r²SCAN predicts that orthorhombic Mn2CoAl2B2 [Cmmm] has a formation energy of -0.4 eV per atom.

When MoN (phase not stated) is measured, the formation enthalpy is -70 kJ/mol. r²SCAN gives hexagonal molybdenum mononitride [P6_3/mmc] a formation energy of -0.5 eV per atom.